Computed values

1. CuHg2GaSe3S (Cm): r2SCAN meta-GGA formation energy -0.4 eV per atom
2. K2CuAuO4 (Amm2): HSE06 hybrid DFT formation energy -0.8 eV per atom
3. MgYLa2O (P4/mmm): r2SCAN meta-GGA formation energy -1.3 eV per atom
4. TiIrZnAl (F-43m): r2SCAN meta-GGA formation energy -0.8 eV per atom